Calculated properties

formula, symmetry, system, theory, result
delafossite CuCoO2, "R-3m, rhombohedral", NM calculation, r²SCAN+U, enthalpy of formation -1.1 eV atom⁻¹
CuGeB6, Cmce, -, a fit to the RPA's screening (on r²SCAN's bands), screening wavenumber 1.42 Å⁻¹